DFT (r2SCAN) predicts that orthorhombic TbThNi2 in Amm2 (remark: 4f moments left out) has a net spin moment of 0.00 μ_B/atom.